At the DFT-HSE06 level, Ni2GaSe2S [Cc] shows a theoretical least direct gap of 1.20 eV. According to DFT-HSE06, NaCd(BF4)F2 [C2] has a theoretical least direct gap of 7.13 eV and a theoretical band gap with spin-orbit coupling of 6.31 eV. According to DFT-HSE06, Ac(NO3)(OH)2 [P21] has a theoretical least direct gap of 5.20 eV, a theoretical band gap with spin-orbit coupling of 5.04 eV and a theoretical least direct gap with spin-orbit coupling of 5.11 eV. According to DFT-HSE06, Rb2PbIn2O6 [C2/m] has a theoretical least direct gap of 3.15 eV, a theoretical band gap with spin-orbit coupling of 3.08 eV and a theoretical least direct gap with spin-orbit coupling of 3.15 eV.